compound & symmetry & method & closest approach in energy of the top valence band to the next lower band around the VBM [eV] & smallest principal effective mass of holes [mₑ] & splitting between the spin-up and spin-down valence band maxima [eV] & splitting between the top two valence bands at the VBM [eV] \\
\hline
V2SrO5 & Pmmn & r²SCAN+rVV10 & 0.00 & 2.82 & 0.00 & 0.01 \\